DFT results

| compound | method | remark | result |
|---|---|---|---|
| Sb(0001) contact to ML SnS2 | r2SCAN+rVV10 with HSE06 band edges | this method failed a lab check: a barrier's change between two contacts, against spectra | E_c − E_F at the interface 0.212 eV; E_F − E_v at the interface 2.25 eV |
| monoclinic CuAl(11-2) covered by bcc Na(100) | r2SCAN+rVV10 | - | work of separation per unit area 1.12 J m⁻²; minimum interfacial distance 2.75 Å; contact potential across the interface -1.72 eV |
| SnS on MoS2 | r2SCAN+rVV10 with HSE06 band edges | this method failed a lab check: barrier for holes | valence band discontinuity ΔE_v (positive if higher in MoS2) -0.988 eV |
| cubic Si(111) covered by orthorhombic TlI(010), fit 2 | r2SCAN+rVV10 | - | minimum interfacial distance 2.61 Å |